DFT results

| Crystal | Space group | Case | Method | Result |
|---|---|---|---|---|
| gallium arsenide (GaAs) | - | tantalum at an interstitial site, charge state +2, total spin 3/2, approximate point group Td (-43m) | r²SCAN on HSE06 geometries | summed spin population Σρ(As) 0.83 electrons; summed spin population Σρ(Ga) 0.39 electrons; summed spin population Σρ(Ta) 1.78 electrons |
| carbon (C) | Fd$\bar{3}$m, no. 227 | carbon-arsenic pair (C$_{\mathrm{i}}$–As$_{\mathrm{C}}$), net charge +2, electron spin 1/2, roughly Cs local symmetry | DD-PBE0 on HSE06 geometries | summed spin population Σρ(As) 0.02 electrons; summed spin population Σρ(C) 0.98 electrons |
| gallium nitride (GaN) | - | manganese-arsenic pair (Mn$_{\mathrm{Ga}}$–As$_{\mathrm{N}}$), defect charge -1, electron spin 5/2, point symmetry close to C_3v | HSE06 hybrid DFT | summed spin population Σρ(As) 0.05 electrons; summed spin population Σρ(Ga) 0.15 electrons; summed spin population Σρ(Mn) 4.47 electrons; summed spin population Σρ(N) 0.33 electrons |
| α-quartz silica | - | sulfur-arsenic pair (S$_{\mathrm{O}}$–As$_{\mathrm{Si}}$), charge state 0, total spin 1/2, approximate point group C1 | PBEsol on HSE06 geometries | summed spin population Σρ(As) 0.27 electrons; summed spin population Σρ(O) 0.30 electrons; summed spin population Σρ(S) 0.41 electrons; summed spin population Σρ(Si) 0.02 electrons |